Computed values

ordered SrMg₀.₂₅Zn₀.₇₅ in Pmm2, orthorhombic, La dopant on a Sr site (next to 2 Mg and 5 Zn), site fraction 1/16 | r2SCAN | lattice constant a: 4.670 Å | lattice constant b: 4.716 Å | lattice constant c: 12.00 Å | mean distance from the doped site to its 7 nearest neighbours: 3.374 Å | change in volume per atom: -0.944 %
CaLaCuTe₃ in P2₁/m, monoclinic, (010) face, 8.6 Å thick film | r2SCAN | electron affinity: 3.18 eV
Na₂Tl₃Br₅ in C2/m, monoclinic, (100) face, 12.7 Å thick film | PET-OMat-S (machine-learned potential) | surface energy: 0.15 J/m²
AlB2-type CrB₂ in P6/mmm, hexagonal, (10-11) face, 3.9 Å thick film | r2SCAN (remark: doubtful: it includes the strain energy of another functional's geometry) | surface energy: 2.01 J/m²